Computed values

- pristine (010) facet of Pnma NiSi (smallest lattice constant b), surface Ni atom (bonded to 4 Si, and to N of the adsorbate; 0.3 Å above the adsorbate-free surface's top heavy atom) beside intact adsorbed N2, coverage 0.89 per nm²: r²SCAN+rVV10 (remark: the thin slab distorts; the surface is metastable, as it has a lower form) shortest Ni–Si bond length 2.27 Å, distance from Ni to its farthest bonded Si neighbor 2.38 Å, r(Ni_surf–N_ads) 1.87 Å